Calculated properties

monoclinic HfO2, Ca_{Hf}–Ta_{Hf}, charge 0, spin 1/2, about C1 symmetry, nucleus: Hf with 7 O at 2.02 to 2.36 Å, 2.04 Å from the atom with the most spin
functional: DD-PBE0 on HSE06 geometries
remark: this charge is never the stable one
net unpaired spin inside the atomic Voronoi polyhedron: -0.015 electrons